Simulation summary

## SiC [P63mc], slip by 1/3[2-1-10] on (0001), 4H polytype, in the shuffle set, under 2% compressive biaxial strain in the plane
HSE06 on r2SCAN geometries results
remark: not checked against measurements
γus (normal and lateral relaxation): 3983 mJ/m²

## AlN [P6₃mc, hexagonal], 1/3[1̄21̄0](101̄0) slip, d = 1.79 Å between the planes either side of the cut, ne = 2×10²⁰ cm^-3
PBEsol on r2SCAN geometries results
remark: not checked against measurements
unstable stacking-fault energy, relaxed only along the normal: 2442 mJ/m²

## Os [P63/mmc], slip by 1/3[-12-10] on (10-10), under 3% tensile strain along the plane's normal, counting the work against that constant stress
DFT (r2SCAN) results
remark: not checked against measurements
unstable stacking-fault energy, relaxed only along the normal: 1133 mJ/m²
normalized displacement at the GSFE curve maximum, with atoms relaxed only normal to the fault plane: 0.38
theoretical shear strength from the maximum slope of the γ-surface slip path, with relaxation only perpendicular to the slip plane: 17.99 GPa

## Hf [P6₃/mmc, hexagonal], 1/3[1̄21̄0](101̄0) slip
PBEsol on r2SCAN geometries results
remark: not checked against measurements
unstable stacking-fault energy, relaxed only along the normal: 353 mJ/m²

## CuZn [Pm3̄m, cubic], slip on (110) with slip vector [001]
PBEsol on r2SCAN geometries results
remark: not checked against measurements
unstable stacking-fault energy, relaxed only along the normal: 1008 mJ/m²

## Si [Fd3̄m, cubic], 1/6[112̄](111) slip, glide-set plane, n-type with a carrier density of 2×10²⁰ cm^-3
DFT (r2SCAN) results
remark: not checked against measurements
unstable stacking-fault energy, relaxed only along the normal: 1925 mJ/m²
normalized displacement at the GSFE curve maximum, with atoms relaxed only normal to the fault plane: 0.5
theoretical shear strength from the maximum slope of the γ-surface slip path, with relaxation only perpendicular to the slip plane: 29.08 GPa
generalized stacking fault energy (GSFE) at the end of the slip path, relaxed only normal to the fault plane: 56.4 mJ/m²

## BeO [P6₃mc, hexagonal], 1/3[1̄1̄23](112̄2) slip, d = 0.86 Å between the atomic planes on either side of the cut
LDA on r2SCAN geometries results
remark: not checked against measurements
unstable stacking-fault energy, relaxed only along the normal: 3465 mJ/m²

## InSb [F4̄3m, cubic], 1/2[11̄0](111) slip, cut between bilayers, i.e. shuffle set
PBEsol on r2SCAN geometries results
remark: not checked against measurements
unstable stacking-fault energy, relaxed only along the normal: 617 mJ/m²

## HfSi2 [Cmcm], slip by [10-1] on (010), between atomic planes 1.55 Å apart, axes c < a < b
RPBE on r2SCAN geometries results
remark: not checked against measurements
γus (normal and lateral relaxation): 1253 mJ/m²

## AlSb [F4̄3m, cubic], 1/2[11̄0](111) slip, cut between bilayers, i.e. shuffle set
HSE06 on r2SCAN geometries results
remark: not checked against measurements
γus (normal and lateral relaxation): 941 mJ/m²

## Pt [Fm3̄m, cubic], 1/6[112̄](111) slip, second-layer slip adjacent to an intrinsic SF, as for deformation twinning
RPBE on r2SCAN geometries results
remark: not checked against measurements
unstable stacking fault energy γ_usf relative to the perfect crystal, relaxed only along the fault normal: 366 mJ/m²
generalised planar fault energy at full slip, measured from the fault-free crystal, with relaxation restricted to the normal direction: 282 mJ/m²

## V [Im3̄m, cubic], 1/2[111̄](112) slip
LDA on r2SCAN geometries results
remark: not checked against measurements
unstable stacking-fault energy, relaxed only along the normal: 868 mJ/m²